Within GW (G₀W₀@r²SCAN), the neutral arsenic self-interstitial in ordered GaAs0.8Sb0.2 (space group I-4) (40-atom simulation cell) is found to have a calculated widest gap near the Fermi level of 0.478 eV and a calculated gap between filled and empty levels of 0.478 eV.
Within r²SCAN+D3(BJ), Nb substituting for Ta (site 1 of 3) in TaSe2 (space group P-6m2) (1 in 12) is found to have a lattice constant a of 3.448 Å, a lattice constant c of 25.63 Å, a mean distance from the doped site to its 6 nearest neighbours of 2.599 Å and a change in volume per atom of -0.026 %.